Relaxed structures from a DFT study of these cases:
- an O vacancy with added H near the interface of amorphous ZrO2 on amorphous Al2O3
- an O vacancy near the interface of amorphous ZrO2 on amorphous Al2O3

They can include metastable forms and reference structures, such as a clean host or a free molecule. Learned potentials proposed many of the starting structures, and made any amorphous part.

A periodic cell (Al52HO157Zr40, net moment 1 μB), relaxed in r2SCAN:
250
Lattice="11 0 0 0 11 0 0 0 23.5601" pbc="T T T"
O 0.696 4.497 0.121
Al 3.277 7.121 0.075
Zr 0.011 6.546 0.15
Zr 4.621 2.241 0.413
Zr 1.103 9.456 0.359
O 2.303 0.139 0.549
O 9.6 3.084 0.5
O 3.721 5.398 0.543
O 7.059 7.234 0.499
Zr 8.121 1.774 0.801
O 10.074 8.274 1.032
Zr 4.473 9.971 1.031
Zr 8.018 8.899 1.061
O 1.641 7.541 1.275
O 4.368 7.76 1.408
O 8.588 10.918 1.393
O 0.842 1.931 1.642
O 7.435 4.976 1.585
O 6.299 9.803 1.76
Zr 5.358 5.78 1.862
O 4.336 1.054 1.978
O 4.999 3.656 1.994
Zr -0.001 3.794 2.141
O 10.217 5.849 2.099
O 0.746 9.812 2.365
O 6.951 1.604 2.555
Zr 2.075 0.588 2.743
O 3.316 9.854 2.694
O 1.623 4.308 3.049
Zr 10.642 8.059 3.031
O 8.502 8.937 3.111
Zr 2.977 7.917 3.254
Zr 8.301 5.341 3.393
O 3.946 6.131 3.365
O 6.653 6.7 3.367
Zr 7.421 10.785 3.446
Zr 5.193 2.368 3.579
O 9.499 3.592 3.559
O 1.244 7.056 3.932
O 3.302 1.581 4.097
O 9.087 0.729 4.167
O 6.954 3.919 4.204
O 0.975 0.746 4.438
O 9.413 6.96 4.377
O 6.061 9.566 4.452
Zr 2.683 4.962 4.581
O 4.421 3.89 4.699
Zr 7.473 7.948 4.866
O 10.916 8.969 4.939
Zr 8.366 2.493 5.009
O 6.52 1.418 5.104
O 3.445 8.408 5.146
Zr 10.406 10.829 5.513
O 1.816 3.386 5.634
O 8.477 9.679 5.647
O 7.574 5.977 5.676
Zr 2.343 1.407 5.948
Zr 5.856 4.77 5.964
Zr 10.989 7.136 6.002
O 1.659 5.901 6.146
Zr 4.79 9.486 6.143
O 4.159 0.456 6.306
O 10.031 1.938 6.272
O 10.235 5.17 6.266
O 4.216 5.948 6.422
O 7.731 3.468 6.702
O 6.523 8.322 6.657
O 1.285 10.867 6.735
O 4.921 3.334 7.208
Zr 0.763 4.133 7.212
O 1.141 8.097 7.412
Zr 5.769 1.487 7.508
Zr 8.535 5.238 7.527
Zr 7.819 9.714 7.582
O 9.928 10.441 7.596
O 7.797 0.826 7.701
Zr 2.937 6.923 7.654
O 9.477 7.292 7.672
O 1.583 2.319 7.917
O 6.489 5.39 7.936
O 3.771 8.781 7.95
O 5.845 10.382 7.906
Zr 9.585 1.612 8.263
O 10.028 3.744 8.422
Zr 0.794 9.886 8.427
O 1.517 5.495 8.532
O 4.083 1.107 8.902
Zr 5.168 4.374 9.045
O 6.246 2.553 9.232
O 4.052 6.136 9.409
O 0.001 0.714 9.531
O 8.312 9.117 9.505
Zr 4.349 10.115 9.527
O 8.625 5.605 9.582
O 3.305 3.674 9.745
O 2.238 10.527 9.716
Zr 2.281 1.813 9.786
Zr 9.582 7.439 9.798
O 0.101 8.721 10.015
O 8.971 2.167 10.14
O 5.732 8.557 10.247
Zr 2.181 5.329 10.45
O 2.309 7.465 10.371
O 5.933 0.096 10.615
O 0.92 3.657 10.627
Zr 9.649 4.053 10.626
Zr 5.619 2.038 11.101
O 5.693 4.215 11.081
O 10.711 6.045 11.069
Zr 4.275 7.419 11.223
Zr 7.191 9.646 11.179
O 3.696 9.407 11.431
Zr 10.196 0.844 11.469
O 3.717 1.665 11.474
Zr 1.626 8.99 11.613
O 1.308 1.371 11.764
O 8.893 8.143 11.843
O 8.264 0.291 11.951
O 8.331 4.445 12.131
Al 6.664 5.12 12.213
O 3.252 5.844 12.213
H 9.579 8.805 12.164
O 10.229 2.722 12.264
Al 0.937 3.146 12.365
O 10.873 10.008 12.353
Al 2.758 1.193 12.915
O 6.488 2.066 12.918
Al 10.83 6.251 12.858
O 1.151 7.443 13.065
O 6.932 9.06 13.143
O 0.736 4.756 13.203
Al 7.646 7.333 13.166
O 2.09 10.453 13.429
Al 8.119 1.316 13.512
O 2.235 2.848 13.566
O 9.191 6.282 13.709
O 4.254 0.608 13.819
Al 2.733 6.57 13.789
O 9.836 0.746 13.856
O 6.655 4.664 13.973
O 3.619 8.168 14.027
Al 8.433 4.535 14.111
Al 0.311 10.657 14.087
Al 5.632 1.506 14.387
Al 3.588 9.994 14.416
O 8.645 2.806 14.452
O 4.414 5.871 14.629
O 7.035 0.432 14.705
Al 1.543 4.052 14.843
Al 6.851 9.663 14.829
O 6.8 7.327 14.918
O 0.843 1.171 15.112
Al 10.223 2.109 15.096
Al 5.446 4.618 15.243
Al 4.925 7.525 15.163
O 1.98 5.798 15.254
O 5.178 9.466 15.425
O 10.8 9.618 15.413
O 5.245 2.83 15.506
O 10.837 3.816 15.481
O 8.229 9.163 15.818
O 3.039 10.741 15.944
O 8.425 5.194 15.96
Al 8.204 7.297 16.11
Al 2.187 1.297 16.232
O 2.399 3.157 16.173
O 9.971 7.064 16.41
O 9.615 1.202 16.496
Al 9.315 10.402 16.542
Al 10.236 5.167 16.6
Al 0.048 8.436 16.7
O 4.31 7.357 16.828
O 5.846 4.871 17.03
Al 2.258 6.226 16.991
Al 4.336 10.289 17.159
O 5.257 0.747 17.343
Al 5.484 2.419 17.283
O 1.623 7.899 17.334
O 7.231 2.828 17.517
Al 7.632 4.629 17.484
O 0.71 5.48 17.531
Al 8.484 1.631 17.742
O 7.338 7.158 17.676
O 10.331 9.678 17.824
O 8.003 10.951 17.804
O 2.462 1.513 17.94
Al 2.522 3.358 17.962
Al 5.594 7.621 17.989
O 9.569 4.345 18.097
O 3.181 5.158 18.077
O 5.538 9.349 18.19
O 2.975 10.051 18.391
O 4.394 3.142 18.569
Al 4.897 4.962 18.615
Al 2.128 8.638 18.869
Al 6.903 10.195 18.908
O 1.143 3.522 19.129
Al 0.128 5.026 19.207
O 7.589 5.091 19.225
O 9.103 2.034 19.313
O 5.296 6.571 19.346
Al 2.662 0.481 19.448
Al 7.989 6.925 19.447
Al 10.674 10.355 19.425
O 9.722 6.822 19.646
O 0.835 0.609 19.747
O 7.658 8.808 19.708
Al 8.789 3.816 19.758
O 0.671 8.963 19.832
O 1.109 6.214 20.16
O 3.038 7.897 20.154
O 6.671 0.403 20.259
Al 0.969 2.287 20.382
O 5.321 4.417 20.437
O 2.723 1.98 20.469
Al 3.951 3.196 20.569
Al 10.991 7.527 20.588
O 9.421 10.763 20.567
Al 8.232 1.26 20.705
O 10.227 4.221 20.725
O 3.723 10.612 20.758
O 7.807 3.027 21.042
Al 2.676 6.291 20.996
Al 5.686 6.06 21.169
O 7.247 6.917 21.174
O 2.961 4.51 21.338
Al 5.25 0.267 21.436
Al 7.223 8.654 21.413
Al 3.942 8.857 21.378
O 5.04 2.205 21.584
O 5.642 9.341 21.692
Al 6.35 3.447 21.834
O 4.302 6.937 21.933
O 0.414 2.395 22.085
O 0.038 8.052 22.289
Al 9.488 10.605 22.32
O 8.423 0.99 22.475
Al 10.312 3.84 22.535
O 6.336 5.051 22.596
O 8.371 9.266 22.595
O 1.931 6.343 22.652
O 9.381 5.491 22.93
O 3.087 8.908 23.034
Al 2.465 4.535 23.107
O 0.029 10.943 23.06
O 5.09 0.338 23.215
O 2.737 2.763 23.427
Al 1.246 1.52 23.471
O 6.564 2.691 23.492
Al 7.713 5.692 23.505

A periodic cell (Al52HO157Zr40, net moment 1 μB), relaxed in r2SCAN:
250
Lattice="11 0 0 0 11 0 0 0 23.5601" pbc="T T T"
O 0.712 4.499 0.124
Zr 0.027 6.549 0.148
Al 3.285 7.122 0.071
Zr 4.638 2.238 0.402
Zr 1.119 9.455 0.36
O 9.617 3.087 0.5
O 3.733 5.397 0.536
O 7.081 7.241 0.489
O 2.317 0.136 0.551
Zr 8.139 1.77 0.787
O 10.101 8.277 1.035
Zr 4.493 9.967 1.031
Zr 8.037 8.907 1.059
O 1.669 7.542 1.257
O 4.385 7.754 1.405
O 8.618 10.917 1.381
O 0.863 1.931 1.642
O 7.449 4.976 1.567
O 6.319 9.811 1.754
Zr 5.369 5.772 1.85
O 4.337 1.053 1.97
O 5.011 3.65 1.983
Zr 0.019 3.791 2.139
O 10.223 5.849 2.098
O 0.764 9.814 2.371
O 6.957 1.595 2.514
Zr 2.096 0.581 2.742
O 3.338 9.847 2.7
Zr 10.659 8.062 3.04
O 1.64 4.309 3.051
O 8.517 8.938 3.108
Zr 3.003 7.907 3.25
O 6.672 6.702 3.348
Zr 8.317 5.345 3.364
O 3.968 6.113 3.365
Zr 7.446 10.797 3.458
Zr 5.213 2.347 3.559
O 9.514 3.601 3.556
O 1.266 7.075 3.898
O 9.131 0.758 4.128
O 3.335 1.544 4.11
O 6.962 3.913 4.178
O 0.997 0.758 4.441
O 9.41 6.956 4.378
O 6.058 9.548 4.423
Zr 2.697 4.96 4.589
O 4.432 3.857 4.697
Zr 7.471 7.954 4.846
O 6.568 1.372 5.027
Zr 8.376 2.498 4.991
O 10.903 8.969 4.956
O 3.472 8.369 5.162
Zr 10.425 10.85 5.494
O 1.81 3.386 5.631
O 8.455 9.746 5.607
O 7.534 5.985 5.676
Zr 5.878 4.727 5.941
Zr 2.367 1.416 5.956
Zr 10.92 7.149 6.043
O 1.617 5.91 6.12
Zr 4.809 9.496 6.125
O 10.022 1.955 6.269
O 10.203 5.166 6.274
O 4.196 0.482 6.351
O 4.182 5.865 6.411
O 6.533 8.339 6.642
O 7.682 3.478 6.678
O 1.312 10.881 6.748
O 4.866 3.278 7.216
Zr 0.747 4.133 7.202
O 1.123 8.102 7.424
Zr 8.505 5.261 7.523
Zr 5.736 1.45 7.612
Zr 2.926 6.931 7.58
O 9.4 7.329 7.613
Zr 7.837 9.731 7.56
O 9.94 10.479 7.566
O 7.772 0.855 7.749
O 1.623 2.339 7.924
O 6.438 5.349 7.948
O 3.792 8.76 7.879
O 5.85 10.359 7.931
Zr 9.596 1.61 8.261
O 10.011 3.734 8.411
Zr 0.791 9.887 8.441
O 1.512 5.51 8.508
O 4.134 1.102 8.997
Zr 5.034 4.337 8.96
O 6.217 2.675 9.357
O 4.014 6.138 9.356
O 0.045 0.747 9.528
O 8.4 9.263 9.467
O 8.629 5.612 9.554
Zr 4.38 9.973 9.551
O 2.255 10.476 9.749
Zr 2.275 1.798 9.803
O 3.228 3.7 9.805
Zr 9.519 7.472 9.881
O 0.078 8.762 10.036
O 8.973 2.158 10.133
O 5.842 8.517 10.249
O 2.232 7.46 10.445
Zr 2.029 5.389 10.458
O 0.837 3.673 10.618
Zr 9.6 4.051 10.613
O 5.903 10.996 10.686
Zr 5.607 1.882 11.12
O 10.728 6.05 11.065
Zr 4.351 7.422 11.059
Zr 7.347 9.623 11.204
O 5.367 4.274 11.321
Zr 10.206 0.873 11.475
O 3.7 1.685 11.507
O 3.672 9.291 11.549
O 8.557 7.872 11.602
Zr 1.566 9.021 11.629
H 4.498 4.57 11.703
O 1.307 1.419 11.771
O 8.253 0.342 11.949
O 8.208 4.402 12.067
O 3.269 5.811 12.155
O 10.205 2.754 12.29
Al 6.607 5.147 12.315
O 10.925 10.11 12.321
Al 0.918 3.176 12.363
Al 2.742 1.211 12.945
O 6.464 2.072 12.934
Al 10.836 6.274 12.856
O 1.173 7.463 13.046
Al 7.632 7.321 13.099
O 0.761 4.791 13.188
O 7.008 9.066 13.161
O 2.091 10.464 13.434
Al 8.111 1.33 13.526
O 2.231 2.879 13.565
O 9.192 6.252 13.67
O 4.248 0.613 13.827
Al 2.775 6.542 13.773
O 9.825 0.754 13.866
O 6.655 4.629 14.037
Al 8.431 4.539 14.141
O 3.582 8.15 14.093
Al 0.31 10.678 14.082
Al 5.626 1.5 14.409
Al 3.587 9.981 14.415
O 8.642 2.813 14.464
O 4.423 5.844 14.607
O 7.034 0.432 14.716
Al 1.549 4.063 14.847
Al 6.866 9.653 14.837
O 6.798 7.328 14.922
O 0.855 1.187 15.098
Al 10.226 2.119 15.093
O 1.997 5.799 15.245
Al 4.93 7.514 15.159
Al 5.434 4.601 15.286
O 5.184 9.466 15.42
O 10.808 9.629 15.402
O 5.232 2.81 15.544
O 10.838 3.831 15.463
O 8.236 9.166 15.842
O 3.052 10.75 15.945
O 8.438 5.202 15.964
Al 8.208 7.304 16.103
Al 2.193 1.3 16.233
O 2.397 3.16 16.174
O 9.984 7.071 16.387
O 9.636 1.211 16.5
Al 9.326 10.409 16.545
Al 10.248 5.18 16.597
Al 0.062 8.443 16.685
O 4.319 7.327 16.825
O 5.854 4.873 17.048
Al 2.281 6.234 16.983
Al 4.346 10.284 17.159
Al 5.5 2.4 17.314
O 1.635 7.902 17.327
O 5.282 0.727 17.389
O 7.244 2.833 17.528
Al 7.644 4.641 17.493
O 0.726 5.485 17.522
Al 8.504 1.64 17.746
O 7.353 7.141 17.676
O 10.351 9.681 17.816
O 8.021 10.96 17.809
O 2.476 1.515 17.939
Al 2.53 3.36 17.962
Al 5.607 7.604 17.982
O 9.582 4.353 18.095
O 3.191 5.154 18.075
O 5.548 9.331 18.177
O 2.985 10.049 18.388
O 4.401 3.138 18.58
Al 4.903 4.958 18.626
Al 2.138 8.637 18.866
Al 6.903 10.2 18.893
O 1.151 3.521 19.125
Al 0.142 5.029 19.201
O 7.606 5.093 19.236
O 9.129 2.039 19.315
O 5.306 6.569 19.349
Al 2.674 0.479 19.447
Al 8.004 6.929 19.448
Al 10.688 10.355 19.419
O 9.736 6.827 19.642
O 0.846 0.609 19.742
O 7.663 8.811 19.698
Al 8.805 3.818 19.762
O 0.684 8.963 19.83
O 3.051 7.898 20.15
O 1.124 6.217 20.151
O 6.683 0.402 20.254
Al 0.977 2.286 20.38
O 5.332 4.415 20.439
O 2.731 1.979 20.469
Al 3.96 3.192 20.569
Al 0.006 7.528 20.586
O 9.434 10.76 20.56
Al 8.246 1.257 20.697
O 10.243 4.226 20.726
O 3.737 10.612 20.753
O 7.817 3.023 21.034
Al 2.689 6.292 20.99
Al 5.7 6.063 21.167
O 7.262 6.922 21.174
O 2.971 4.51 21.331
Al 5.265 0.265 21.432
Al 7.239 8.661 21.406
Al 3.956 8.856 21.374
O 5.052 2.203 21.58
O 5.655 9.342 21.688
Al 6.362 3.448 21.827
O 4.314 6.938 21.929
O 0.427 2.397 22.084
O 0.051 8.052 22.286
Al 9.507 10.604 22.314
O 8.441 0.989 22.465
Al 10.328 3.843 22.535
O 6.35 5.053 22.591
O 1.942 6.34 22.644
O 8.39 9.266 22.589
O 9.398 5.494 22.925
O 3.104 8.911 23.029
Al 2.478 4.534 23.101
O 0.049 10.943 23.052
O 5.104 0.335 23.212
O 2.752 2.762 23.419
Al 1.261 1.519 23.469
O 6.579 2.691 23.48
Al 7.728 5.703 23.489

A periodic cell (Al52HO157Zr40, net moment 1 μB), relaxed in r2SCAN:
250
Lattice="11 0 0 0 11 0 0 0 23.5601" pbc="T T T"
O 0.706 4.508 0.126
Al 3.282 7.132 0.066
Zr 0.023 6.558 0.15
Zr 4.623 2.255 0.415
Zr 1.114 9.463 0.367
O 9.609 3.093 0.505
O 3.728 5.404 0.531
O 7.089 7.247 0.502
O 2.31 0.149 0.558
Zr 8.128 1.787 0.815
O 10.102 8.285 1.041
Zr 4.487 9.979 1.026
Zr 8.041 8.91 1.062
O 1.673 7.547 1.249
O 4.384 7.766 1.394
O 8.607 10.933 1.407
O 7.442 4.974 1.584
O 0.85 1.938 1.652
O 6.317 9.817 1.747
Zr 5.355 5.781 1.859
O 4.343 1.067 1.978
O 5.003 3.662 1.991
Zr 0.004 3.802 2.149
O 10.221 5.861 2.102
O 0.77 9.8 2.382
O 6.962 1.609 2.573
O 3.337 9.863 2.687
Zr 2.084 0.588 2.751
O 1.626 4.316 3.048
Zr 10.65 8.045 3.051
O 8.506 8.935 3.11
Zr 2.979 7.92 3.224
O 3.945 6.13 3.349
Zr 8.291 5.338 3.394
O 6.652 6.699 3.358
Zr 7.432 10.78 3.449
Zr 5.187 2.369 3.578
O 9.496 3.595 3.565
O 1.26 7.052 3.887
O 3.302 1.577 4.105
O 9.085 0.737 4.187
O 6.946 3.917 4.207
O 9.395 6.953 4.387
O 6.061 9.56 4.434
O 0.98 0.744 4.453
Zr 2.668 4.992 4.589
O 4.406 3.892 4.684
Zr 7.456 7.947 4.862
Zr 8.357 2.498 5.019
O 10.909 8.957 4.96
O 6.498 1.425 5.122
O 3.439 8.398 5.122
Zr 10.414 10.83 5.518
O 1.806 3.401 5.627
O 8.472 9.678 5.633
O 7.523 5.979 5.689
Zr 2.338 1.417 5.963
Zr 5.825 4.751 5.963
O 1.588 5.921 6.137
Zr 10.89 7.148 6.065
Zr 4.774 9.47 6.125
O 4.159 0.442 6.293
O 10.038 1.969 6.277
O 10.177 5.172 6.283
O 4.153 5.915 6.375
O 6.507 8.324 6.649
O 7.703 3.467 6.709
O 1.293 10.874 6.767
O 4.865 3.286 7.194
Zr 0.731 4.132 7.199
O 1.095 8.096 7.443
Zr 5.744 1.437 7.461
Zr 8.483 5.248 7.536
Zr 2.891 6.915 7.613
Zr 7.82 9.71 7.571
O 9.925 10.466 7.579
O 7.783 0.827 7.651
O 9.376 7.324 7.652
O 1.582 2.339 7.905
O 3.768 8.75 7.878
O 5.836 10.364 7.929
O 6.416 5.345 7.956
Zr 9.562 1.62 8.252
O 10.011 3.742 8.424
O 1.486 5.496 8.525
Zr 0.763 9.873 8.451
O 4.015 1.037 8.894
Zr 5.086 4.285 9.025
O 6.186 2.481 9.225
O 4 6.095 9.338
O 0.013 0.751 9.52
O 8.382 9.277 9.496
Zr 4.355 9.995 9.539
O 8.603 5.585 9.577
Zr 2.286 1.775 9.761
O 3.223 3.667 9.77
O 2.212 10.433 9.788
Zr 9.486 7.457 9.896
O 8.94 2.187 10.129
O 0.03 8.765 10.057
O 5.833 8.496 10.274
O 2.213 7.462 10.371
Zr 2.093 5.354 10.462
O 0.825 3.712 10.636
Zr 9.643 4.061 10.606
O 5.867 10.987 10.698
Zr 4.298 7.413 11.002
Zr 5.628 1.918 11.084
O 5.644 4.172 11.06
O 10.692 6.083 11.083
Zr 7.312 9.633 11.209
Zr 10.203 0.862 11.459
O 3.722 1.667 11.465
O 3.648 9.263 11.55
O 8.459 7.819 11.604
Zr 1.551 9.021 11.603
O 1.311 1.433 11.749
O 8.236 0.367 11.956
O 8.339 4.489 12.181
O 3.224 5.925 12.169
O 10.198 2.73 12.273
Al 6.63 4.784 12.308
H 6.437 6.497 12.297
O 10.922 10.122 12.333
Al 0.908 3.173 12.365
Al 2.756 1.231 12.909
O 6.489 2.189 12.92
Al 10.843 6.296 12.86
O 1.158 7.496 13.058
O 0.718 4.788 13.204
Al 7.722 7.373 13.198
O 7.023 9.075 13.191
O 2.099 10.506 13.432
Al 8.137 1.384 13.514
O 2.229 2.89 13.556
O 9.203 6.343 13.722
O 4.272 0.651 13.806
Al 2.776 6.609 13.784
O 9.825 0.77 13.886
O 6.685 4.675 14.059
O 3.572 8.206 14.145
Al 0.32 10.705 14.087
Al 8.481 4.583 14.177
Al 5.63 1.573 14.379
Al 3.593 10.027 14.412
O 8.661 2.848 14.48
O 4.445 5.902 14.604
O 7.032 0.503 14.689
Al 1.55 4.088 14.838
Al 6.877 9.74 14.837
O 6.83 7.298 14.904
O 0.854 1.212 15.116
Al 10.234 2.138 15.114
O 2.006 5.824 15.242
Al 4.941 7.564 15.174
Al 5.439 4.658 15.297
O 5.215 9.498 15.426
O 10.815 9.655 15.412
O 5.237 2.864 15.533
O 10.842 3.858 15.482
O 8.233 9.2 15.833
O 3.077 10.795 15.942
O 8.456 5.225 15.981
Al 8.218 7.338 16.121
Al 2.204 1.335 16.231
O 2.406 3.193 16.171
O 9.989 7.101 16.411
O 9.639 1.234 16.519
Al 10.26 5.204 16.618
Al 9.338 10.433 16.55
Al 0.073 8.47 16.695
O 4.342 7.363 16.836
Al 2.284 6.256 16.983
O 5.868 4.906 17.055
Al 4.357 10.32 17.164
Al 5.504 2.437 17.304
O 1.646 7.926 17.329
O 5.292 0.765 17.382
O 7.25 2.858 17.523
Al 7.655 4.658 17.503
O 0.737 5.508 17.532
O 7.357 7.18 17.684
Al 8.5 1.659 17.757
O 10.354 9.702 17.826
O 8.022 10.977 17.813
O 2.486 1.545 17.938
Al 2.539 3.389 17.962
Al 5.614 7.642 18.003
O 9.593 4.377 18.111
O 3.203 5.184 18.072
O 5.551 9.37 18.194
O 2.987 10.077 18.383
O 4.41 3.169 18.578
Al 4.912 4.988 18.633
Al 2.146 8.662 18.869
Al 6.912 10.225 18.911
O 1.163 3.544 19.13
Al 0.152 5.047 19.211
O 7.611 5.117 19.241
O 9.115 2.066 19.326
Al 2.678 0.505 19.444
O 5.315 6.595 19.36
Al 10.692 10.379 19.43
Al 8.006 6.954 19.46
O 0.851 0.636 19.739
O 9.737 6.854 19.653
O 7.666 8.835 19.712
Al 8.811 3.845 19.778
O 0.692 8.988 19.837
O 1.129 6.243 20.15
O 3.059 7.918 20.149
O 6.688 0.428 20.266
Al 0.986 2.309 20.386
O 5.339 4.438 20.445
O 2.74 1.999 20.471
Al 3.969 3.214 20.57
Al 0.012 7.551 20.591
O 9.439 10.79 20.571
Al 8.248 1.285 20.718
O 10.255 4.247 20.733
O 3.741 10.632 20.75
Al 2.693 6.31 20.991
O 7.832 3.055 21.064
Al 5.704 6.081 21.181
O 7.263 6.941 21.181
O 2.973 4.526 21.329
Al 5.263 0.289 21.438
Al 7.237 8.678 21.418
Al 3.956 8.878 21.377
O 5.058 2.225 21.583
O 5.654 9.362 21.698
Al 6.366 3.464 21.847
O 4.312 6.953 21.933
O 0.422 2.406 22.087
O 0.052 8.069 22.293
Al 9.504 10.626 22.324
O 8.432 1.004 22.486
Al 10.323 3.852 22.543
O 6.349 5.07 22.606
O 1.937 6.35 22.64
O 8.392 9.284 22.596
O 9.393 5.5 22.933
O 3.097 8.925 23.026
Al 2.47 4.545 23.1
O 0.042 10.957 23.067
O 5.092 0.356 23.214
O 2.74 2.773 23.421
Al 1.251 1.529 23.479
O 6.57 2.701 23.5
Al 7.729 5.703 23.514
